DFT results

calcium bismuth hafnium oxide CaBi2HfO6 [R3]
functional: r2SCAN
calculated lowest direct energy gap with spin–orbit effects: 3.06 eV

Cs3Bi2I6Cl3 [P-3m1]
functional: r²SCAN+rVV10
calculated lowest direct energy gap with spin–orbit effects: 1.61 eV
expt.: band gap 2.07 eV

CuSbTe2 [Pnma]
functional: r²SCAN+rVV10
calculated lowest direct energy gap with spin–orbit effects: 0.52 eV

gallium tin sulfide Ga4SnS7 [Pmn2_1]
functional: r2SCAN
calculated lowest direct energy gap with spin–orbit effects: 3.00 eV
expt.: Ga4SnS7 (monoclinic, Pc): band gap 3.1 eV

magnesium zinc tungsten nitride Mg2ZnWN4 [I-42m]
functional: r2SCAN
calculated lowest direct energy gap with spin–orbit effects: 2.80 eV

rubidium platinum selenide Rb2Pt3Se4 [Fmmm]
functional: r²SCAN+rVV10
calculated lowest direct energy gap with spin–orbit effects: 1.31 eV

HfTeS4 [P2/m]
functional: r²SCAN+rVV10
calculated lowest direct energy gap with spin–orbit effects: 1.17 eV

Mg3TeO6 [R3]
functional: r2SCAN
calculated lowest direct energy gap with spin–orbit effects: 4.03 eV

Tl2PbHgCl6 [R3]
functional: r²SCAN+rVV10
calculated lowest direct energy gap with spin–orbit effects: 2.61 eV

Rb2TlAcF8 [P2/m]
functional: r2SCAN
calculated lowest direct energy gap with spin–orbit effects: 3.91 eV

NaTlS2O7 [P-1]
functional: r2SCAN
calculated lowest direct energy gap with spin–orbit effects: 5.24 eV

As2TeSeI2 [Pm]
functional: r²SCAN+rVV10
calculated lowest direct energy gap with spin–orbit effects: 1.10 eV